Calculated properties

[DFT (r2SCAN)] RbLaC2O6 [C2/c]: number of 2p electrons per carbon atom in filled states = 1.4, occupied C 2p band center relative to the valence band maximum = -5.72 eV, number of 2p electrons per oxygen atom in filled states = 4.7, occupied O 2p band center relative to the valence band maximum = -2.89 eV